Calculated properties

Within r²SCAN, a sulfur-on-oxygen substitution next to a carbon-on-silicon substitution in low quartz (SiO2) (charge 0) is found to have a Bader charge of O (mean over 2 atoms 3.3 Å from the defect's centre) of -1.61 e, a Bader charge of Si (one atom 3.3 Å from the defect's centre) of 3.23 e, a Bader charge of O (mean over 2 atoms 3.6 Å from the defect's centre) of -1.62 e, a Bader charge of O (one atom 3.7 Å from the defect's centre) of -1.62 e, a Bader charge of O (one atom 3.9 Å from the defect's centre) of -1.62 e and a Bader charge of O (one atom 4.0 Å from the defect's centre) of -1.61 e.